Li<sub>5</sub>ReO<sub>5</sub> (space group No. 12)
functional: r²SCAN
modulus of rigidity (G): 69 GPa
elastic modulus: 172 GPa

Ba<sub>2</sub>V<sub>3</sub>O<sub>8</sub>(OH) (space group No. 11)
functional: r2SCAN+U
modulus of rigidity (G): 40 GPa
elastic modulus: 102 GPa